Calculations on Ar bound to the W vacancy in hexagonal tungsten monocarbide (WC) in P-6m2, no. 187 (Ar adjacent to 6 C and 7 W) with r2SCAN yield a vibrational energy ħω of Ar in the fixed host (lowest of three modes) of 29 meV, a vibrational energy ħω of Ar in the fixed host (middle of three modes) of 29 meV and a vibrational energy ħω of Ar in the fixed host (highest of three modes) of 37 meV.

With r2SCAN, we obtain for Ar bound to the N vacancy in hexagonal tantalum(III) nitride (TaN) in P-62m, no. 189 (Ar adjacent to 5 Ta and 4 N) a vibrational energy ħω of Ar in the fixed host (lowest of three modes) of 32 meV, a vibrational energy ħω of Ar in the fixed host (middle of three modes) of 38 meV and a vibrational energy ħω of Ar in the fixed host (highest of three modes) of 46 meV.